DFT results

Crystal  Space group  Theory  Colour CIELAB (L*)  Colour CIELAB (a*)  Colour CIELAB (b*)  Colour CIELAB (C*)
tetragonal BiInCa4  P4/mmm, no. 123  r²SCAN  68  -3  2  4
BaIr2In2  I4/mmm  r²SCAN  79  0.00  1  1
orthorhombic GaY3Si3  Imm2, no. 44  r²SCAN  77  -4  6  7
tetragonal Ru2Nb2La  I4/mmm, no. 139  r²SCAN  78  1  1  1
tetragonal IrNbCa  P4/nmm, no. 129  r²SCAN  69  2  7  7
Y2CuGe6  Amm2  r²SCAN  83  0.00  2  2
tetragonal ZnNb4Ti4  I4/mmm, no. 139  r²SCAN  83  -1  7  8
orthorhombic NbSc5  Cmmm, no. 65  r²SCAN  78  0.00  4  4
tetragonal In4PdZr3  P4/mmm, no. 123  r²SCAN  74  1  0.00  1
La2PdGa3  P63/mmc  r²SCAN  83  -2  2  3
tetragonal Ir2VNb5  P-4m2, no. 115  r²SCAN  85  -1  2  3
Ta6VAl  Pm-3  r²SCAN  82  1  2  2
orthorhombic IrZrY  Pnma, no. 62  r²SCAN  72  5  2  5
monoclinic Bi2Pd5Sb2  C2/m, no. 12  r²SCAN  82  1  3  4
orthorhombic Sn3InMg2  Cmmm, no. 65  r²SCAN  91  3  1  3
orthorhombic AgNi2Ca2  Immm, no. 71  r²SCAN  78  -2  0.00  2